Computed values

anti-Ruddlesden-Popper Ca₄Sb₂O, +1.6% isotropic strain within the (001) plane
functional: DFT (PBEsol)
remark: doubtful
⟨ε_∞⟩: 9.784
static refractive index n(0) averaged over directions: 3.128

PbTiO₃ (I4/mcm)
functional: DFT (PBEsol)
⟨ε_∞⟩: 8.644
static refractive index n(0) averaged over directions: 2.940
experimental value: PbTiO3 (P4mm): electronic permittivity 6.25, refractive index 2.6977 (at 589 nm)

ordered Hf₀.₅Ti₀.₅O₂ (I4̄m2)
functional: DFT (PBE)
⟨ε_∞⟩: 5.386
static refractive index n(0) averaged over directions: 2.321
optical birefringence (extraordinary minus ordinary): -0.146
experimental value: Hf0.5Ti0.5O2 (orthorhombic, Pbcn): refractive index 2.2 (film, at 550 nm, annealed, XPS Hf:Ti 0.38:0.62)

TiSiC2 (P3m1), +2% biaxial strain in the (0001) plane, other dimensions held
functional: DFT-LDA
remark: doubtful
⟨ε_∞⟩: 12.87
static refractive index n(0) averaged over directions: 3.587

ordered In₀.₅Al₀.₅N (P3m1)
functional: DFT (PBEsol)
remark: doubtful
⟨ε_∞⟩: 6.661
static refractive index n(0) averaged over directions: 2.581

Sn₃S₅Se (P3m1)
functional: PBE+D3(BJ)
remark: doubtful
⟨ε_∞⟩: 8.774
static refractive index n(0) averaged over directions: 2.962

KLiTa₂O₆ (R3), +1.5% biaxial strain in (0001), no Poisson relaxation
functional: DFT (PBEsol)
⟨ε_∞⟩: 5.003
static refractive index n(0) averaged over directions: 2.237
optical birefringence (extraordinary minus ordinary): -0.064

ordered Ge₀.₅Si₀.₅O₂ (F4̄3m), at the lattice parameters of ZrSiO₄
functional: DFT (PBE)
remark: doubtful
⟨ε_∞⟩: 2.636
static refractive index n(0) averaged over directions: 1.624

ordered SnS₁.₅Se₀.₅ (P3m1)
functional: PBE+D3(BJ)
remark: doubtful
⟨ε_∞⟩: 9.067

CdIn2Se4 (P-42m), -1.2% uniaxial strain along [100]
functional: DFT (PBEsol)
remark: doubtful
⟨ε_∞⟩: 8.166
static refractive index n(0) averaged over directions: 2.857

rock-salt PbTe (Fm-3m), +2.4% uniaxial strain along [001]
functional: DFT (PBEsol)
remark: doubtful
⟨ε_∞⟩: 30.13
static refractive index n(0) averaged over directions: 5.489
experimental value: unstrained PbTe (Fm-3m): electronic permittivity 32.8, refractive index 5.48 (at 18520 nm)

CsCl-type RbCl, +1% isotropic strain within the (110) plane
functional: DFT (PBE)
⟨ε_∞⟩: 2.681
experimental value: unstrained RbCl (Fm-3m): electronic permittivity 2.19